Computed values

Compound & Case & Method & Remark & C 1s core ionization energy (relative to the vacuum level of the surface with no adsorbate, calibrated using one experimental peak) [eV] \\
\hline
amorphous SiO2 bearing 4.1 silicon-bound CH3 groups per square nanometer & C atom (in a molecule with no bond to the surface; bonded to N and 2 C; C-N 1.36 Å, C-C 1.39 to 1.41 Å) of intact adsorbed benzotriazole, adsorbed at a surface density of 0.69 × 10¹⁴ per cm² & PBEsol ΔSCF on r²SCAN+rVV10 geometries & its lab check passed, but had no case like this; one small patch, and a learned potential made the glass & 290.50 \\